Simulation summary

Within r2SCAN+rVV10, V₃Ir (110) (space group Fm3̄m) (6.3 Å film) is found to have an electronic density of states near the Fermi level (within about 0.2 eV) of 1.152 states/eV per atom.
Within DFT-r2SCAN, SrMg₄ (001) (space group I4/m) (10.6 Å film) is found to have an electronic density of states near the Fermi level (within about 0.2 eV) of 0.655 states/eV per atom.
Within vdW-DF, ScPt₂Zn (110) (space group P4/mmm) (9.3 Å film) is found to have an electronic density of states near the Fermi level (within about 0.2 eV) of 0.396 states/eV per atom.
TiIn₃ (100) (space group I4/mmm) (4.2 Å film) was studied in HISS (remark: doubtful), where its electronic density of states near the Fermi level (within about 0.2 eV) equals 0.614 states/eV per atom.
Sb3Se4 (space group R-3m) was studied in r2SCAN+D3(BJ), where its electronic density of states near the Fermi level (within about 0.2 eV) equals 0.407 states/eV per atom.
Within HSEsol, an ultrathin sheet of TaSnPtS₆ (space group Cm) (1 layer) is found to have an electronic density of states near the Fermi level (within about 0.2 eV) of 0.280 states/eV per atom.
Within DFT-HSE06, CaCu₂Si (101̄0) (space group R3̄m) (5.9 Å film) is found to have an electronic density of states near the Fermi level (within about 0.2 eV) of 0.245 states/eV per atom.
Within DFT-PBEsol, NbPt₈ (space group I4/mmm) is found to have an electronic density of states near the Fermi level (within about 0.2 eV) of 0.867 states/eV per atom, a GH of 99.45 GPa, a modulus of elasticity (Hill average) of 267.2 GPa, a C11 of 419.0 GPa, a C12 of 192.2 GPa and a C13 of 237.8 GPa.